methylated amorphous SiO2 (a model of SiOCH), with 2.8 Si-CH3 and 1.4 OH per nm², reaction OctSH → C8H17S* + H* (by S-H scission, opening one of the surface's Si-O bonds; OctSH = 1-octanethiol), 2.90 nm² cell by rev-vdW-DF2//r2SCAN+rVV10 (remark: r2SCAN+rVV10 missed its lab check on barriers; one patch of a glass that a learned potential made; the slab may have a lower form) => barrier height measured from the adsorbed state 1.44 eV, transition-state energy relative to the separated reactants 0.60 eV